We ran PBE0@PBE on an AlBN<sub>2</sub>(11-20) slab (P3m1) (5.7 Å film) and found that its ionization potential is 6.5 eV.
When the (010) surface of GeSiO4 (Cmmm) (12.3 Å film) is calculated with optB88-vdW, the ionization potential is 8.0 eV.
When an InCu<sub>3</sub>O<sub>2</sub>(0001) slab (R-3m) (13.0 Å film) is calculated with DFT (r2SCAN), the ionization potential is 4.4 eV.
When the (100) surface of Sc4O3Se2S (C2) (8.8 Å film) is calculated with DFT (PBE) (remark: doubtful: the cells may differ in a second way, such as a distortion that only some of them made, so their differences needn't come from the stated change), the ionization potential is 5.8 eV.
When an ultrathin sheet of BiSbS<sub>3</sub> is calculated with DFT (PBE), the ionization potential is 6.0 eV.
When a (10-10)-oriented slab of AlAs (about 14 Å thick, with Sb for the outermost As) is calculated with DFT (PBEsol), the ionization potential is 4.5 eV.
We ran HSE06@PBE on a Ba<sub>2</sub>PCl(11-20) slab (R-3m) (6.9 Å film) and found that its ionization potential is 3.3 eV.
We ran r²SCAN+D3(BJ) on an ultrathin sheet of ordered Ga<sub>0.5</sub>Al<sub>0.5</sub>Te (P3m1) (2 layers) and found that its ionization potential is 5.4 eV.
When an In<sub>2</sub>Al<sub>2</sub>PAs<sub>3</sub>(010) slab (Cm) (4.1 Å film) is calculated with DFT-LDA, the ionization potential is 5.5 eV.
We ran rev-vdW-DF2 on a 2D slab of Ge3SSeTe (remark: doubtful) and found that its ionization potential is 5.9 eV.
We ran HSEsol on the (100) surface of HfTiO4 (C2) (7.3 Å film) and found that its ionization potential is 8.8 eV.
When HgSe (F-43m) is measured, the ionisation energy is 5.8 eV (photoelectric threshold). When a HgSe(10-10) slab (P3<sub>2</sub>21) (12.4 Å film) is calculated with DFT (PBEsol), the ionization potential is 5.7 eV.
When an ultrathin sheet of ordered Sb<sub>2</sub>Se<sub>0.5</sub>S<sub>2.5</sub> is calculated with PBE0@PBE, the ionization potential is 6.5 eV.
When the (11-20) surface of GaAlAsSb (R3m) (8.4 Å film) is calculated with DFT (PBEsol), the ionization potential is 4.9 eV.
When the Cd<sub>Mg</sub> defect in a sheet of MgH<sub>2</sub>O<sub>2</sub> (1 in 7) is calculated with DFT (PBEsol), the ionization potential is 4.2 eV.
We ran PW91 on a BPS<sub>4</sub>(100) slab (I-4) (5.3 Å film) and found that its ionization potential is 5.9 eV.
We ran HSE06@PBE on a sheet of BiSbSeTe2 (C2/m) (1 layer) and found that its ionization potential is 5.3 eV.
We ran revPBE on an ordered PbSe<sub>0.4</sub>Te<sub>0.6</sub>(010) slab (C2/m) (9.5 Å film) and found that its ionization potential is 4.4 eV.
We ran DFT (PBE) on a ferroelectric LiNbO<sub>3</sub>(11-20) slab (5.2 Å film) and found that its ionization potential is 6.3 eV.
We ran HSEsol on a Pb<sub>2</sub>SnS<sub>2</sub>Se(11-20) slab (P3m1) (4.3 Å film) and found that its ionization potential is 5.1 eV.
We ran DFT (r2SCAN) on an ultrathin sheet of MoSe<sub>2</sub> and found that its ionization potential is 5.6 eV.
When a MgZn<sub>2</sub>SeTe<sub>2</sub>(010) slab (Imm2) (6.4 Å film) is calculated with DFT (PBE), the ionization potential is 5.2 eV.
When an orthorhombic AgInS<sub>2</sub>(010) slab (12.3 Å film) is calculated with DFT (PBEsol), the ionization potential is 5.8 eV.
We ran HSE06@PBE on an ordered ZnS<sub>0.5</sub>Te<sub>0.5</sub>(11-20) slab (P3m1) (6.1 Å film) and found that its ionization potential is 6.2 eV.
When an ordered Ge<sub>0.25</sub>Si<sub>0.75</sub>(11-20) slab (P3m1) (15.6 Å film, hydrogen-capped) is calculated with DFT (r2SCAN), the ionization potential is 4.5 eV.
We ran DFT-LDA on a Si(110) slab (C2/m) (10.2 Å film, hydrogen-capped) and found that its ionization potential is 4.8 eV.
We ran DFT (PBEsol) on the (010) surface of K2BiSbTe4 (C2/m) (4.5 Å film) and found that its ionization potential is 4.3 eV.
As measured, SiO2 (amorphous) has an ionisation energy of 9.4 eV. We ran PW91 on an α-quartz SiO<sub>2</sub>(0001) slab (11.0 Å film) and found that its ionization potential is 8.2 eV.
In the lab, Mn2V2O7 (phase not stated) shows an ionisation energy of 5.5 eV (film, n-type, undoped, UPS). When a beta-Mn<sub>2</sub>V<sub>2</sub>O<sub>7</sub>(110) slab (15.3 Å film) is calculated with DFT (r2SCAN), the ionization potential is 5.8 eV.
When a (100)-oriented slab of GaAl<sub>2</sub>As<sub>3</sub> (about 8 Å thick ({110} on the underlying cubic axes), with P for the outermost As) is calculated with DFT (PBEsol), the ionization potential is 5.3 eV.
When a BaAg<sub>2</sub>SnS<sub>4</sub>(010) slab (I222) (3.6 Å film) is calculated with r²SCAN+rVV10, the ionization potential is 6.0 eV.
We ran PBE+D3(BJ) on a sheet of alpha-V2O5 (Pmmn) (1 layer) and found that its ionization potential is 8.8 eV.